First-principles data

LDA predicts that Heusler Cu2NiSn has a density of states within about 0.2 eV of the Fermi level of 0.400 states/eV per atom and a mean Fermi velocity of 7.884 10⁵ m/s.
LDA gives VPtTe4 (P2/m) ((001) plane strained biaxially by +1%) a density of states within about 0.2 eV of the Fermi level of 0.680 states/eV per atom, a spin polarisation near the Fermi level of 53.84 % and a largest spin moment on one atom of 1.609 μB.